Calculations on the recoil ejection of H from the surface of pristine Ge(100) in the p(2×2) buckled-dimer reconstruction after an uptake of 4.7 HF nm⁻² (3.387 eV primary knock-on atom H, 0.16 Å deeper than the outermost atom, 1 H–Ge bond to the slab, directed along the normal toward vacuum, 1.28 nm² cell, 0 K, one simulation) with r2SCAN molecular dynamics yield a magnetic moment within the H's atomic spheres (at 2.25 fs) of 0.00 μB, a magnetic moment within the H's atomic spheres (at 5.37 fs) of 0.24 μB, a magnetic moment within the H's atomic spheres (at 10.31 fs) of 0.34 μB and a magnetic moment within the H's atomic spheres (at 16.32 fs) of 0.37 μB.